{"formula": "L12 TaCo3", "xc": "PW91", "calculated band gap [eV]": 0.00}
{"formula": "MgAs2O5", "sg": "Cmcm", "xc": "PW91", "remark": "doubtful", "density of states within about 0.4 eV of the Fermi level [states/eV per atom]": 0.201}
{"formula": "KLaNbRuO6", "sg": "F-43m", "case": "+3% uniaxial strain along [111]", "xc": "DFT-PBEsol", "volume [Å³/atom]": 12.4}
{"formula": "Al3 Ga2 N6 Y1", "sg": "No. 156", "case": "-2.4% biaxial strain in the (0001) plane", "xc": "DFT-PBEsol", "strain normal to the (0001) plane [%]": 0.773}
{"formula": "Al1 Li1 O6 Sn2", "sg": "No. 146", "case": "+2.4% biaxial strain in the (0001) plane", "xc": "DFT-PBEsol", "lattice constant a [Å]": 5.320, "lattice constant c [Å]": 13.41, "density [g/cm³]": 5.566, "mean distance to the nearest neighbour [Å]": 1.990, "shortest distance from Li to its first shell of neighbours [Å]": 2.081, "longest distance from Li to its first shell of neighbours [Å]": 2.081}
{"formula": "Hf1 O6 Sr2 Ti1", "sg": "No. 123", "xc": "TASK", "remark": "doubtful", "mean electron effective mass [m_e]": 0.77}
{"formula": "O8 Si1 Sn1 Zn4", "sg": "No. 82", "xc": "DFT-PBEsol", "density [g/cm³]": 5.167, "mean distance to the nearest neighbour [Å]": 1.835, "lattice constant a [Å]": 7.150, "lattice constant c [Å]": 6.743, "mean distance from the Sn site to its 4 nearest neighbours [Å]": 1.944}
{"formula": "H1 S1", "sg": "No. 216", "xc": "r²SCAN+rVV10", "volume [Å³/atom]": 10.5}